Computed values

According to DFT (PBEsol), GaO2Rb (space group Fd-3m, no. 227) has a mean electron mass of 0.31 m_e.